According to DFT-HSE06, ZrSnTe in I4/mmm has a calculated band gap including spin-orbit coupling of 0.00 eV.
At the r2SCAN+rVV10 level, Cs3NaPu2Br9 in P-3m1 shows a calculated band gap including spin-orbit coupling of 0.00 eV.
At the DFT-r2SCAN level, PdSn3 in Cmce shows a calculated band gap including spin-orbit coupling of 0.00 eV.
According to DFT-r2SCAN, Y5RhAu2 in Pbam has a calculated band gap including spin-orbit coupling of 0.00 eV.
According to DFT-r2SCAN, TiPd5Sn in P4/mmm has a calculated band gap including spin-orbit coupling of 0.00 eV.
According to DFT-r2SCAN, Mg4Au5Bi in P4/mmm has a calculated band gap including spin-orbit coupling of 0.00 eV.
According to r2SCAN+rVV10, La6Sb3P2Se in C2/m has a calculated band gap including spin-orbit coupling of 0.00 eV.
According to DFT-r2SCAN, Ti4TaPt5 in P4/mmm has a calculated band gap including spin-orbit coupling of 0.00 eV.